DFT results

Crystal, Space group, System, Functional, Volume [Å³/atom]
NiCu5, C2/m, -1.5% biaxial strain in the (001) plane, PET-OMat-S (machine-learned potential), 11
Ge2BiSbTe5, R3m, -, rev-vdW-DF2, 31
monoclinic InN₄Sc₂Y, P2/m, under biaxial strain of +2.4% in the (001) plane, r2SCAN, 13
rhombohedral C₂MoSi, R3m, -, MACE-MPA-0 (machine-learned potential), 12
orthorhombic C₂N₃Nb₆Si, Amm2, -, PBE, 12
NaBBr4, Cmcm, -, LDA, 26
tetragonal AsO₈PY₂, I-4m2, -, PBEsol, 12
cubic InO₃Sc, Pm-3m, -, PBE, 13